Simulation summary

We ran r²SCAN+rVV10 on Na$_2$Sn$_3$Br$_8$ (C2/m, monoclinic) and found that its E$_{form}$ is -1.08 eV/atom. When Zr$_2$Se$_3$ (C2/m, monoclinic) is calculated with DFT (r2SCAN), the E$_{form}$ is -1.58 eV/atom. When Cs2SbHCl6 (Cm) is calculated with r²SCAN+rVV10, the E$_{form}$ is -1.56 eV/atom. When Tl$_2$TeSe$_4$ (C2/m, monoclinic) is calculated with r²SCAN+rVV10, the E$_{form}$ is -0.23 eV/atom. We ran DFT (r2SCAN) on TiMnAs (P-62m, hexagonal) and found that its E$_{form}$ is -0.73 eV/atom. We ran r²SCAN+U on CuSe$_2$O$_5$ (Pbcn, orthorhombic) and found that its E$_{form}$ is -0.84 eV/atom. When K2MgThTe4 (P2/m) is calculated with r²SCAN+rVV10, the E$_{form}$ is -1.33 eV/atom. When Ni$_2$PdSi$_4$ (R-3m, rhombohedral) is calculated with DFT (r2SCAN), the E$_{form}$ is -0.42 eV/atom.